AlCl₃ on Al/Ru-terminated RuAl(110) was studied in rev-vdW-DF2, where its d$_{min}$(Al–Ru), adsorbate Al to surface Ru equals 2.61 Å, its nearest-neighbor distance from adsorbate Al to surface Al equals 2.69 Å, its d$_{min}$(Cl–Ru), adsorbate Cl to surface Ru equals 2.62 Å and its maximum Al-Cl bond length within the adsorbate equals 2.20 Å.